First-principles data

1. MgHgNiF6 (No. 163): HSE06 calculated least direct gap 4.02 eV, calculated band gap with spin-orbit coupling 3.94 eV
2. BaPdP2O7 (No. 62): r2SCAN calculated least direct gap 1.11 eV
3. Sr3BiP (No. 14): HSE06 calculated least direct gap 0.99 eV, calculated band gap with spin-orbit coupling 0.64 eV, calculated least direct gap with spin-orbit coupling 0.77 eV
4. Cs2Li2HfS4 (No. 12): HSE06 calculated least direct gap 2.48 eV, calculated band gap with spin-orbit coupling 2.45 eV, calculated least direct gap with spin-orbit coupling 2.45 eV
5. Tl2ZnSe4 (No. 82): HSE06 calculated least direct gap 1.00 eV, calculated band gap with spin-orbit coupling 0.86 eV, calculated least direct gap with spin-orbit coupling 0.86 eV
6. zinc telluride (ZnTe) (No. 181): HSE06 calculated least direct gap 1.44 eV, calculated band gap with spin-orbit coupling 1.27 eV, calculated least direct gap with spin-orbit coupling 1.30 eV; vs experiment: ZnTe (cubic, F-43m): band gap 2.25 eV (300 K), band gap 2.2 eV (298 K)
7. TlPbMnCl5 (C2/c): HSE06 calculated least direct gap 4.78 eV, calculated band gap with spin-orbit coupling 4.12 eV
8. MoSeBr (No. 216): r2SCAN calculated least direct gap 1.02 eV